Calculated properties

| formula | symmetry | case | functional | calculated maximum bandgap in the neighbourhood of the Fermi energy [eV] | calculated E_gap (HOMO-LUMO) [eV] |
|---|---|---|---|---|---|
| Al6GaP4As3 | #160 | neutral missing arsenic atom (VAs) (site 2 of 3), 42-atom simulation cell | r²SCAN+D4 | 0.643 | 0.000 |
| Sn2ZrSe6 | #164 | neutral selenium self-interstitial (Se_i), 36-atom simulation cell | RS-DDH | 0.443 | 0.443 |
| NaRb5O2Te | #123 | neutral missing oxygen atom (VO), 36-atom simulation cell | DFT-PBEsol | 0.292 | 0.292 |
| AlInMgTe4 | #82 | cadmium-for-indium substitution (CdIn), site fraction 1/5 | DFT (LDA) | 1.408 | 0.000 |